DFT results

HfSn2S5Se, atomically thin sheet, isotropic in-plane strain of -2.4%
functional: PBEsol
electron affinity: 5.4 eV

Dy2Fe15Co2 [R-3m]
functional: PBE
lattice constant a: 8.388 Å
lattice constant c: 12.47 Å

Co2NiCu2 [R3m], -1% biaxial strain parallel to (0001)
functional: PBEsol
lattice constant a: 2.444 Å
lattice constant c: 30.66 Å
density: 9.537 g/cm³
mean distance to the nearest neighbour: 2.426 Å
shortest distance from Cu to its first shell of neighbours: 2.444 Å
longest distance from Cu to its first shell of neighbours: 2.535 Å

YCd2InO5 [P63/mmc]
functional: PBEsol
elastic Debye temperature: 316.8 K

Zr3Ag [Pm-3m]
functional: PBEsol
lowest optical phonon at the zone centre (negative if imaginary): 106.5 cm⁻¹

MnAuCoNi5 [Pmmm]
functional: SevenNet-0 (machine-learned potential)
remark: without LO-TO splitting
top optical phonon: 247 cm-1

ordered AcZn0.5Hg0.5 [Fm-3m]
functional: r2SCAN
remark: doubtful
mean Fermi velocity: 3.937 10⁵ m/s

SnS2 (tin disulfide), atomically thin sheet, isotropic in-plane strain of +0.75%
functional: PET-OMat-S (machine-learned potential)
remark: without LO-TO splitting
top optical phonon: 342 cm-1